First-principles data

| Formula | Space group | Functional | Remark | Magnetic moment [μB/atom] |
|---|---|---|---|---|
| MnAg11O2 | P-3m1 | r2SCAN meta-GGA | - | 0.00 |
| AgMn(SO4)2 | P-1 | r2SCAN+U | - | 0.33 |
| YAc2GaO6 | R-3 | HSE06 hybrid DFT | - | 0.00 |
| Al2Hf5S12 | P-3m1 | r2SCAN+rVV10 | - | 0.00 |
| TlBa2NbO6 | R-3 | HSE06 hybrid DFT | - | 0.00 |
| Ca3Mn6NiAs6 | P1 | r2SCAN+rVV10 | - | 0.00 |
| Ac2O2Se | Pnma | DFT (PBE) | - | 0.00 |
| Na4V2(PO4)3 | R-3c | r2SCAN meta-GGA | the magnetic order is undecided | 0.24 |
| VNi3P | P4/nmm | r2SCAN+rVV10 | the magnetic order is undecided | 0.23 |
| Ba2BeBiN | Cmcm | r2SCAN meta-GGA | - | 0.00 |
| NaRh2Zn3 | P6/mmm | r2SCAN meta-GGA | the magnetic order is undecided | 0.00 |
| MnW2O6 | P42/mnm | r2SCAN+U | - | 0.00 |
| AlMoO3 | R-3 | HSE06 hybrid DFT | - | 0.00 |
| Cs2In3 | I4/mmm | r2SCAN meta-GGA | - | 0.00 |
| YCoPH | P4/nmm | r2SCAN meta-GGA | the magnetic order is undecided | 0.14 |
| Ti6TlPbN | P4mm | DFT-LDA | - | 0.00 |